First-principles data

1. Co2Si3 in P-3m1: DFT (r2SCAN) formation energy -0.37 eV per atom